Calculated properties

According to HSE, BaIn2Te4 (Cccm) has a calculated direct band gap of 1.84 eV and a calculated band-gap energy (incl. SOC) of 1.40 eV.
According to r²SCAN, against HSE06's band edges, the H interstitial (H_i) in AlCNSi (P3m1) has a donor ionization energy of 2.01 eV, an acceptor charge transition level referenced to the VBM of 2.40 eV, a deepest defect energy level (above the VBM or below the CBM, whichever is closer) of 2.01 eV and a formation energy of interstitial H⁺ with the Fermi level at the valence band maximum of 0.03 eV.
According to r²SCAN+U, O5ScTi2 (Cc) has a net magnetic moment μ of 0.12 μB/atom.
According to HSEsol, Ag3EuIr3MgO32S8 (C2/m) has a cell volume per atom of 12.5 Å³ per atom.
According to r²SCAN, the (121) surface of Ta2C (Pbcn) has a work function Φ of 4.54 eV.
Experimentally, SiC (phase not stated) has an ionisation energy of 6.46 eV (p-type; sum of electron affinity and band gap) and an electron affinity of 4 eV. At the band alignment in G0W0 (on r²SCAN's bands) level, the (010) surface of SiC (Pbam) (against: water) shows a quasiparticle ionisation energy (IE) from G_0W_0 of 6.75 eV, a G0W0 electron affinity of 3.16 eV, a conduction-band margin for H₂ generation at pH 7 from one-shot GW of 0.87 eV, a G0W0 driving force for oxygen evolution at pH 7 of 1.49 eV and a lower of the G0W0 driving forces for HER and OER on the most stable facet at pH 7 of 0.87 eV.
According to r²SCAN, K2Ge2O3 (I213) has a cell volume per atom of 18.4 Å³ per atom.
At the r²SCAN level, Al34GaGdN36 (P3m1) shows a mass density of 3.58 g/cc, an energy relative to the most stable decomposition products of 33 meV/atom and a cohesive energy Ec of 5.76 eV per atom.
According to r²SCAN, TaWB2 (Amm2) has a cell volume per atom of 10.8 Å³ per atom.
At the HSE level, Al3O6Ru (R32) shows a calculated Eg of 2.33 eV.
According to r²SCAN, B10FeLa2(010) (Pbam) has a work function Φ of 3.76 eV.
At the r²SCAN level, Cu4NiGa3Te8 (P2) shows a net magnetic moment μ of 0.00 μB/atom.